Calculations on C9H9N3O6RbS2V (P-1) with r2SCAN+rVV10 shifted to the HSE06 gap yield a computed excess of the optical onset over the energy gap of 0.04 eV, an optical absorption edge at 10 μm⁻¹ (direct transitions only) of 2.85 eV, a coefficient of direct absorption for 589 nm light of 0.00 per μm and an ideal PCE at 0.5 μm absorber thickness (direct transitions only) of 8.1 %. With r2SCAN+rVV10 shifted to the HSE06 gap, we obtain for SmDyBr3 (C2/m) (remark: 4f levels left out) a computed excess of the optical onset over the energy gap of 0.16 eV, an optical absorption edge at 10 μm⁻¹ (direct transitions only) of 1.41 eV, a coefficient of direct absorption for 589 nm light of 22 per μm and an ideal PCE at 0.5 μm absorber thickness (direct transitions only) of 28.0 %.